Task: estimate the r²SCAN+rVV10//rev-vdW-DF2 result for the elementary step H₂O* → OH* + H* over Mo(321) in the presence of 1.2 adsorbed PhEt molecules per nm² (1.67 nm² cell, PhEt: ethylbenzene) (remark: the same calculation in rev-vdW-DF2 missed its lab check on clean surfaces' barriers; any barrier to entering the layer is left out).
Answer: transition-state level on the energy profile, with the gas-phase reactant as zero -0.49 eV

Q: What does RPBE//rev-vdW-DF2 give for CH₃CH(CH₃)OH(ads) → CH₃CH(CH₂)OH(ads) + H(ads) on acetylacetonate-covered Ru(0001) (2.5 ligands/nm²) (1.59 nm² cell, acac: acetylacetonate) (remark: any barrier to entering the layer is left out)?
A: The transition-state level on the energy profile, with the gas-phase reactant as zero is 1.23 eV.